Si substituting for P in In3GaPSb3 (R3m) (1 in 4) was studied in hybrid DFT (HSE06), where its average DOS within approximately ±0.4 eV of the Fermi level equals 0.143 states/eV per atom.
Within MACE-MPA-0 (machine-learned potential), Cl2CoS2 (C2/m) (remark: without LO-TO splitting) is found to have a highest-frequency Γ mode without LO–TO splitting of 426 cm^-1.
Ga5PSb4 (Imm2) was studied in DFT (r2SCAN), where its mean atomic volume equals 26.9 Å^3/atom.
A (0001) film of Mg3YCu3 (about 9 Å thick (on the ordered crystal's own axes)) was studied in DFT (PBEsol), where its WF equals 3.70 eV.